We ran PBEsol on Al6P5As (P3m1) and found that its shear sound speed (polycrystalline) is 4.140 km/s and its θD^el is 498.1 K. When FePtNi2N (P4/mmm) is calculated with PBEsol (remark: not the ground state), the shear sound speed (polycrystalline) is 2.683 km/s and the θD^el is 407.1 K. We ran SevenNet-l3i5 (machine-learned potential) on La2GdPb9 (P-3m1) and found that its shear sound speed (polycrystalline) is 0.922 km/s and its θD^el is 99.65 K. When Cd4Te3O (P-43m) is calculated with PET-OMat-S (machine-learned potential), the shear sound speed (polycrystalline) is 1.379 km/s and the θD^el is 148.5 K. We ran MACE-MPA-0 (machine-learned potential) on Rb2PdSeS (C2/m) and found that its shear sound speed (polycrystalline) is 1.633 km/s and its θD^el is 176.9 K. When NbVRh2Pt2Zn2 (C222) is calculated with SevenNet-0 (machine-learned potential), the shear sound speed (polycrystalline) is 1.675 km/s and the θD^el is 230.0 K. When V2Nb2MoWP6 (R3) is calculated with PBEsol, the shear sound speed (polycrystalline) is 4.251 km/s and the θD^el is 578.6 K. When Y4Hf3ZrSb4 (C2/m) is calculated with SevenNet-0 (machine-learned potential), the shear sound speed (polycrystalline) is 1.768 km/s and the θD^el is 202.1 K. We ran SevenNet-l3i5+D3(BJ) (machine-learned potential) on La2Au2S5O (P1) and found that its shear sound speed (polycrystalline) is 1.552 km/s and its θD^el is 186.0 K. We ran PET-OMat-S (machine-learned potential) on CaGaAlSe2S2 (P2_1) and found that its shear sound speed (polycrystalline) is 1.832 km/s and its θD^el is 210.5 K. When LiVS3 (Cm) is calculated with optB88-vdW, the shear sound speed (polycrystalline) is 1.911 km/s and the θD^el is 229.1 K. We ran r2SCAN on LaGa2Cu3O6 (C2/m) and found that its shear sound speed (polycrystalline) is 2.771 km/s and its θD^el is 395.3 K. We ran PBEsol on Li2CuVS3Se (Cm) and found that its shear sound speed (polycrystalline) is 1.765 km/s and its θD^el is 204.7 K. When Cd4Al2AsPN8 (Pm) is calculated with PET-OMat-S (machine-learned potential), the shear sound speed (polycrystalline) is 3.406 km/s and the θD^el is 482.9 K. We ran PBEsol on ZnCd2HgSe4 (Cm) and found that its shear sound speed (polycrystalline) is 1.636 km/s and its θD^el is 183.3 K. We ran PET-OMAD-S (machine-learned potential) on Na5LiCl3Br3 (P1) and found that its shear sound speed (polycrystalline) is 1.128 km/s and its θD^el is 122.5 K.